DFT results

Formula, System, Theory, Remark, Electron affinity (EA) [eV]
Ca2In2S5, "sheet, two layers, parallel, S over In", r2SCAN+D3(BJ), -, 4.7
Ag2BrI, "sheet, two layers, turned 180°, I over a hollow", r2SCAN+D3(BJ), doubtful, 4.7
CdBr2 (cadmium dibromide), "2D slab, bilayer, 180° twist, Br on top of Cd", HSE06@PBE, -, 3.8